Simulation summary

When IrRuPt2O8 (Immm) is calculated with r2SCAN-L (remark: doubtful: the cell and its end members may not have kept one structure), the mixing energy relative to RuPtO4 and IrPtO4 in the Cmmm structure is -6.367 meV per atom.